First-principles data

La2Rh4FeNiB2 (space group No. 139) by PBEsol+DMFT → calculated band gap 0.00 eV
Fr2Mn2BrCl5 (space group No. 38), +2.4% uniaxial deformation along [100] by RS-DDH (remark: not the ground state) → calculated band gap 5.81 eV
Sc2S2Te (space group No. 71) by M08-HX → calculated band gap 3.90 eV
NbCo2Ti (space group No. 225) by HSE06 → calculated band gap 0.00 eV